compound  symmetry  functional  electrons per atom (filled shells, Au 5d)  band centre from the Fermi level (filled shells, Au 5d) [eV]  electrons per atom (filled shells, Zn 3d)  band centre from the Fermi level (filled shells, Zn 3d) [eV]
Sr2Mg4Au3Zn  P-4m2  DFT-r2SCAN  9.9  -4.91  10  -7.53